Formula	Symmetry	System	Theory	Calculated band-gap energy [eV]
ordered ZnSe<sub>0.2</sub>S<sub>0.6</sub>Te<sub>0.2</sub>	Cm, monoclinic	-	HSE	2.1
Cs<sub>6</sub>H<sub>4</sub>IBr	C2/m, monoclinic	-	GGA-PBEsol	2.6
Mg<sub>2</sub>CdSe<sub>2</sub>Te	Cmc2<sub>1</sub>, orthorhombic	-2% [100] uniaxial strain	DD-RSH-CAM+SOC	3.1
HfSn<sub>2</sub>S<sub>5</sub>Se	P3m1, trigonal	-	rVV10	0.6